Calculated properties

## BaIr2GaP (I4mm)
r2SCAN meta-GGA results
L*: 71
a* value: 6
b* value: 3
CIELAB chroma C*: 6

## Ca4GaSnN2 (Amm2)
r2SCAN meta-GGA results
avg. Bader vol. (Ca): 14.2 Å³
avg. Bader vol. (Ga): 31.5 Å³
avg. Bader vol. (Sn): 38.9 Å³
avg. Bader vol. (N): 20.1 Å³